regular Si-N bond adjacent to the Si₃N₄/Si(001) interface, 1.7 Å into the amorphous Si3N4 from interface 2, total charge 0, reaction: among the atoms of Si-N + H2, a step that breaks H-H and forms Si-H and N-H / HSE (remark: one path at one site in one model; a more direct path may be much lower; not checked against measurements) / forward barrier height 2.43 eV / reverse activation energy 1.17 eV
Q³ α-cristobalite SiO₂(101) surface (4.9 SiOH nm⁻²), band of the bend of OH bonded to Si (mixed with the Si-O stretch of OH bonded to Si; motion of the slab's own bonds; 2 modes per cell) at the reacting site before the step O-H* + HfCp2Me2 → O-Hf(C5H5)2Me* + CH4, cell area 1.6 nm² / r²SCAN+rVV10 (remark: such values missed their lab check in r2SCAN+rVV10) / intensity-weighted mean harmonic frequency 982 cm-1